First-principles data

formula	space group	case	theory	result
ordered SnS0.5Se0.5	R-3m	using the Ge2SSe cell parameters	r2SCAN	⟨dNN⟩ 2.731 Å; mean bond length between the Sn site and its 6 nearest neighbours 2.753 Å
MgZn5Se3Te3	P3m1	+2.25% shear strain between [11-20] and [0001]	PBEsol	⟨dNN⟩ 2.500 Å; minimum first-shell coordination distance d_min of Se 2.438 Å; maximum first-shell Se–neighbour separation r_max 2.557 Å
Na6Se2O8FCl	Fm-3m	on the lattice of Na6S2O8FCl	PBEsol	⟨dNN⟩ 1.945 Å; mean bond length between the Se site and its 4 nearest neighbours 1.651 Å
NiPtSi2	Pmc21	uniaxial [010] strain of -3.6%, laterally clamped	PBEsol	⟨dNN⟩ 2.286 Å; minimum first-shell coordination distance d_min of Ni 2.249 Å; maximum first-shell Ni–neighbour separation r_max 2.748 Å
nickel monoaluminide (NiAl)	Pmmn	using the NiSi cell parameters	PBE	⟨dNN⟩ 2.323 Å; mean bond length between the Al site and its 10 nearest neighbours 2.507 Å
Fe3CoPt4Ag4	Pmm2	on the lattice of Fe3CoPt4Ni4	PBE	⟨dNN⟩ 2.588 Å; mean bond length between the Ag site and its 12 nearest neighbours 2.648 Å
CoRuCl6	-	sheet	PBEsol	⟨dNN⟩ 2.243 Å; out-of-plane distance between the outermost atoms 2.543 Å; lattice parameter along the a axis 5.854 Å; mean bond length between the Co site and its 6 nearest neighbours 2.231 Å
GaInAl2TeSe3	-	sheet, strained +1% along both in-plane axes	LDA	⟨dNN⟩ 2.480 Å; out-of-plane distance between the outermost atoms 5.071 Å; minimum first-shell coordination distance d_min of Ga 2.489 Å; maximum first-shell Ga–neighbour separation r_max 2.644 Å
cubic perovskite CsCdF3	Pm-3m	on the lattice of CsHgF3	PBEsol	⟨dNN⟩ 2.479 Å; mean bond length between the Cd site and its 6 nearest neighbours 2.290 Å
LiH2OCl	Cmcm	using the LiH2OBr cell parameters	PBEsol	⟨dNN⟩ 1.448 Å; mean bond length between the Cl site and its 2 nearest neighbours 2.190 Å
Al5GaN6	R3	using the InAl5N6 cell parameters	PBEsol	⟨dNN⟩ 1.930 Å; mean bond length between the Ga site and its 4 nearest neighbours 1.981 Å
Ta5W3	P2/m	+3% shear, axes [001] and [010]	r2SCAN	⟨dNN⟩ 2.749 Å; minimum first-shell coordination distance d_min of Ta 2.738 Å; maximum first-shell Ta–neighbour separation r_max 3.326 Å
ScB5N6	R32	using the AlB5N6 cell parameters	PBE+D3(BJ)	⟨dNN⟩ 1.477 Å; mean bond length between the Sc site and its 3 nearest neighbours 1.914 Å
trisodium nitride (Na3N)	P6/mmm	+3.38% shear, axes [0001] and [1-100]	PBEsol	⟨dNN⟩ 2.458 Å; minimum first-shell coordination distance d_min of N 2.359 Å; maximum first-shell N–neighbour separation r_max 2.558 Å
NiKCsF6	F-43m	using the CsRbNiF6 cell parameters	PBEsol	⟨dNN⟩ 2.078 Å; mean bond length between the K site and its 12 nearest neighbours 3.086 Å
Ga3P2N	Cc	+3% uniaxial strain along [100], other dimensions held	PBEsol	⟨dNN⟩ 2.114 Å; minimum first-shell coordination distance d_min of N 1.995 Å; maximum first-shell N–neighbour separation r_max 2.044 Å
Cd5SnO6	-	sheet	PBE	⟨dNN⟩ 2.199 Å; out-of-plane distance between the outermost atoms 1.963 Å; lattice parameter along the a axis 4.417 Å; unit-cell parameter b 12.51 Å; mean bond length between the Cd site and its 4 nearest neighbours 2.238 Å
scandium orthoaluminate (ScAlO3)	C2/m	uniaxial [100] strain of -2.25%, laterally clamped	PBEsol	⟨dNN⟩ 1.822 Å; minimum first-shell coordination distance d_min of O 1.759 Å; maximum first-shell O–neighbour separation r_max 1.787 Å
copper difluoride (CuF2)	-	sheet, using the AgF2 cell parameters	r2SCAN	⟨dNN⟩ 1.946 Å; out-of-plane distance between the outermost atoms 1.645 Å; mean bond length between the Cu site and its 4 nearest neighbours 1.947 Å
Sn2HfTe3S2Se	-	sheet, strained -0.5% along both in-plane axes	PBE	⟨dNN⟩ 2.680 Å; out-of-plane distance between the outermost atoms 3.591 Å; minimum first-shell coordination distance d_min of Sn 2.598 Å; maximum first-shell Sn–neighbour separation r_max 3.064 Å
ZrHf3Se4Te4	-	sheet, strained +1.5% along both in-plane axes	PBE	⟨dNN⟩ 2.763 Å; out-of-plane distance between the outermost atoms 3.308 Å; minimum first-shell coordination distance d_min of Se 2.682 Å; maximum first-shell Se–neighbour separation r_max 2.711 Å
rubidium hydroxide (RbOH)	Cmcm	+1.5% shear, axes [010] and [001]	r2SCAN	⟨dNN⟩ 1.554 Å; minimum first-shell coordination distance d_min of Rb 2.736 Å; maximum first-shell Rb–neighbour separation r_max 3.202 Å
PbGe4S5	I4/mmm	on the lattice of PbSn4S5	PBEsol	⟨dNN⟩ 2.506 Å; mean bond length between the Ge site and its 6 nearest neighbours 2.872 Å
Ti2SiGe	C2/m	+2% biaxial strain in the (001) plane, other dimensions held	PBEsol	⟨dNN⟩ 2.654 Å; minimum first-shell coordination distance d_min of Ge 2.654 Å; maximum first-shell Ge–neighbour separation r_max 2.923 Å
VSeTe	-	sheet	PBEsol	⟨dNN⟩ 2.522 Å; out-of-plane distance between the outermost atoms 3.400 Å; lattice parameter along the a axis 3.223 Å; unit-cell parameter b 6.230 Å; mean bond length between the V site and its 8 nearest neighbours 2.672 Å
cupric telluride (CuTe)	-	sheet, strained +1.5% along both in-plane axes	PBEsol	⟨dNN⟩ 2.585 Å; out-of-plane distance between the outermost atoms 3.757 Å; minimum first-shell coordination distance d_min of Cu 2.585 Å; maximum first-shell Cu–neighbour separation r_max 2.675 Å
Ga3PAs2	Imm2	+2.25% shear strain between [010] and [100]	PBEsol	⟨dNN⟩ 2.388 Å; minimum first-shell coordination distance d_min of As 2.439 Å; maximum first-shell As–neighbour separation r_max 2.450 Å
Fe2CoNi	Pmmm	+1% uniaxial strain along [010], other dimensions held	PBEsol	⟨dNN⟩ 2.486 Å; minimum first-shell coordination distance d_min of Co 2.486 Å; maximum first-shell Co–neighbour separation r_max 2.503 Å
CuAuY2Sb4	P-4m2	(001)-plane biaxial strain: +3%, cell clamped out of plane	PBEsol	⟨dNN⟩ 2.980 Å; minimum first-shell coordination distance d_min of Cu 2.784 Å; maximum first-shell Cu–neighbour separation r_max 3.314 Å
perovskite AlTi3N	-	(001)-plane biaxial strain: +1.5%, cell clamped out of plane	PBEsol	⟨dNN⟩ 2.232 Å; minimum first-shell coordination distance d_min of N 2.046 Å; maximum first-shell N–neighbour separation r_max 2.076 Å
LaTaO4	P2/c	+4.5% shear strain between [001] and [010]	PBE	⟨dNN⟩ 2.017 Å; minimum first-shell coordination distance d_min of Ta 1.885 Å; maximum first-shell Ta–neighbour separation r_max 2.263 Å
Ti2YLaO6	P3m1	using the LaYSc2O6 cell parameters	PBEsol	⟨dNN⟩ 2.165 Å; mean bond length between the Ti site and its 4 nearest neighbours 2.084 Å